Si: the Si(001) surface with 3 F added, structure d76d4b / PBEsol / energy change from the start 0.21 eV
MoS2: monolayer MoS2 with 3 O added, structure 5e6bb5 / PBEsol / energy change from the start -2.81 eV
InP: InP with 2 C and 2 O added, and 1 In and 1 P removed, in charge state −2, structure 707ca2 / PBEsol / energy change from the start -3.19 eV
SiO2: α-quartz with 2 H added, in charge state +2, structure 729020 / DFT-r2SCAN / energy change from the start -0.20 eV
HfO2: monoclinic HfO2 with 3 C, 1 F and 1 H added, and 3 O removed, in charge state +2, structure 0e5548 / DFT-r2SCAN / energy change from the start -6.06 eV
Ru: the Ru(0001) surface with 2 O and 1 H added, structure 1f3bbc / DFT-r2SCAN / energy change from the start -0.43 eV
MgO: MgO with 2 B and 1 H added, and 3 Mg removed, in charge state −2, structure f13080 / PBEsol / energy change from the start -3.46 eV
InSe: monolayer InSe with 2 O added and 1 Se removed, structure 4deeea / PBEsol / energy change from the start 0.22 eV
SiC: 4H-SiC with 3 H added and 1 Si removed, in charge state +1, structure a1087f / PBEsol / energy change from the start -2.41 eV
GaAs: GaAs with 2 N and 1 O added, and 1 As removed, in charge state +1, structure daaf36 / DFT-r2SCAN / energy change from the start -1.80 eV
Ge: germanium with 2 O and 1 Si added, structure aacc6d / PBEsol / energy change from the start 0.04 eV
In2O3: In2O3 with 1 N and 2 H added, in charge state −1, structure 90e1c2 / PBEsol / energy change from the start -3.52 eV
GaN: the GaN(10−10) surface with 1 O and 3 H added, structure c8fd0a / PBEsol / energy change from the start -0.04 eV
Al2O3: α-Al2O3 with 1 Mg and 2 H added, and 1 Al removed, in charge state +1, structure ff8786 / PBEsol / energy change from the start -0.43 eV
MoSe2: monolayer MoSe2 with 1 Mo, 1 Ti and 1 H added, structure 855ca0 / PBEsol / energy change from the start -0.53 eV